Calculated properties

formula, space group, case, theory, εzz (z normal to the (0001) plane) [%]
nevskite (BiSe), P-3m1, +0.8% biaxial strain in the (0001) plane, PBE+D3(BJ), -0.938
HfSiO4, P-6m2, -4.5% (0001) biaxial strain, DFT-PBEsol, 5.377
ordered AgCl0.5Br0.5, R-3m, -1.5% (0001) biaxial strain, DFT-PBE, 2.183
Ti2PbC, P63/mmc, -1.5% biaxial strain in the (0001) plane, DFT-PBEsol, 0.809
ordered MoSSe0.25Te0.75, P3m1, +0.5% (0001) biaxial strain, rev-vdW-DF2, -0.207
GeBi3SbTe7, P3m1, -1.5% (0001) biaxial strain, rev-vdW-DF2, 1.703
LiGaSSe, P3m1, -2% (0001) biaxial strain, PBE+D3(BJ), 0.889
Ge2SbGaTe5, P3m1, +0.8% (0001) biaxial strain, rev-vdW-DF2, -0.921
YScGaN3, P3m1, -3.6% biaxial strain in the (0001) plane, DFT-PBEsol, 1.921
MoSSe, P-6m2, -1.6% biaxial strain in the (0001) plane, PBE+D3(BJ), 0.593
ruthenium cobalt nickel silicide (Ru2Co2NiSi10), R3m, +3% (0001) biaxial strain, DFT (r2SCAN), -2.647
ordered Ta0.5Nb0.5C, P-6, -0.8% (0001) biaxial strain, DFT-PBEsol, 0.587
hafnium tantalum tungsten carbide (HfTa2WC4), R3m, -1% (0001) biaxial strain, DFT (r2SCAN), 0.656
ordered K0.5Li0.5TaO3, R3, +0.75% (0001) biaxial strain, DFT-PBEsol, -0.230
TeSe, P3221, +1.6% (0001) biaxial strain, PBE+D3(BJ), -1.089
lithium tantalum osmium oxide (Li2TaOsO6), R3, +1.2% (0001) biaxial strain, DFT-PBE, -0.981
zirconium molybdenum sulfide (ZrMoS4), P-6m2, -2.4% (0001) biaxial strain, PBE+D3(BJ), 0.757
2H-WSSe, -, +2% (0001) biaxial strain, r2SCAN+D3(BJ), -0.751
Mn2FeTe3, R-3c, +1.5% biaxial strain in the (0001) plane, DFT-PBEsol, -0.122
TaMoS2Se2, P-6m2, +3% biaxial strain in the (0001) plane, PBE+D3(BJ), -0.820
bismuth ruthenium oxide (BiRuO3), R3c, -1.6% (0001) biaxial strain, DFT-PBE, 3.220
ordered ScTa0.5Nb0.5Se3, R3, +2% (0001) biaxial strain, DFT-PBE, -1.610
ordered Cd0.25Hg0.25Zn0.5S, P3m1, +2% (0001) biaxial strain, DFT (r2SCAN), -1.465
ZnSnO3, R3c, +3% biaxial strain in the (0001) plane, DFT-PBE, -2.609